Calculated properties

At the DFT-LDA level, Hf0.5Zr0.5O2:Y (Pca2₁, 6.25% cation-site substitution, 1.56% of O sites vacant for charge balance) ((001) film with ε_xx = ε_yy = -2% in the film plane, one Hf15Zr15Y2O63 SQS supercell, homogeneous reversal, former spacer layers carrying the polarization afterwards and former polar layers acting as spacers) (remark: not checked against measurements) shows an energy barrier to polarisation reversal, ΔE_b of 43.4 meV per formula unit, an energy of the polarization-reversed state with respect to the starting state, for a fixed dopant arrangement of 24.3 meV per formula unit and a P_s = ΔP/2 along the c axis of 55.5 μC cm⁻². At the HSE level, a Si dangling bond (backed by three Si, a centre of the Pb family) near the interface of (110) silicon with a SiO2 overlayer (z = 0.8 Å into Si, with z = 0 at interface 2) (remark: one site in one model; this method failed its lab check) shows an effective correlation energy U (negative for negative-U behavior), charge state 0 of 0.97 eV. At the r²SCAN level, a Ga atom (bonded to 5 O; 3.84 Å from the defect) at an O vacancy (charge +2; the missing O was bonded to 4 In; nearest metals In at 2.1 Å, In at 2.5 Å, In at 2.6 Å, In at 2.7 Å and Zn at 3.6 Å) in a-InGaZnO (In:Ga:Zn = 2:1:1) (remark: not checked against measurements; a learned potential made the glass; without the cell's charged background, about 0.2 eV higher per unit of positive charge; with the core hole its sign may differ) shows an initial-state Ga 1s binding energy relative to the average for gallium in the defect-free film of 0.40 eV and a Ga 1s binding energy shift without final-state effects, relative to the same atom in the absence of the defect of 0.20 eV. According to PBEsol ΔSCF on r2SCAN+rVV10 geometries, a C atom (bonded to O and 2 C, and to O of the surface) of intact adsorbed hexafluoroacetylacetone (enol) on hydroxylated monoclinic ZrO2(-111), with 4.5 bridging OH per nm² (coverage 0.75 per nm²) (remark: not checked against measurements; at best metastable, as a reacted form is lower; a bond of the surface opens) has a C 1s core-level shift (CLS) with respect to the C atom of the free Hhfac molecule that is bonded to O and 2 C and lies 1.31, 1.36 and 1.52 Å from its heavy neighbours of -0.90 eV. At the r²SCAN level, an O atom (bonded to 4 Zn; 3.03 Å from the defect) at an O vacancy (charge 0; the missing O was bonded to 2 Ga and 1 Zn; nearest metals Ga at 1.4 Å, Ga at 1.6 Å, Zn at 1.7 Å, Zn at 3.3 Å and Zn at 3.4 Å) in amorphous Ga-Zn-O with Ga:Zn = 1:5 (remark: such values missed their lab check; a learned potential made the glass) shows a C_Q(¹⁷O) of 2.11 MHz and a η (EFG) of 0.83. At the HSE level, Ta on Hf's site in monoclinic HfO2 (P21/c) (net spin 1 μB at charge 0 and 2 μB at charge -1) (remark: the host also self-traps holes; such values missed their lab check) shows a FWHM at 0 K of the luminescence from hole capture by a centre of charge -1 of 0.52 eV. According to LAK on r2SCAN geometries, an O atom (bonded to 2 Ga and 1 Zn; 2.62 Å from the defect) at interstitial H (charge -1; as a hydroxyl; nearest metals Zn at 2.4 Å, Ga at 2.4 Å, Ga at 2.5 Å, Ga at 2.6 Å and In at 2.7 Å) in low-density amorphous structure of InGaZnO4 at 5.53 grams per cubic centimetre (remark: such values missed their lab check; a learned potential made the glass; metals trap two of the electrons, and in HSE06 such forms are almost never as stable as charge +1; includes a lasting rearrangement of the glass) has a C_Q(¹⁷O) of 4.81 MHz. According to HSE, N_O in a-In2O3 (O site, host d(O–In) = 2.12, 2.13, 2.26, 2.36 Å, E_F = E_CBM, μ = ½E(N2) and ½E(O2)) (remark: a learned potential made the glass; not checked against measurements, and a related check on crystals missed; a single hole may be bound too weakly; one site in one model) has a defect formation energy, q = 0 of 4.88 eV.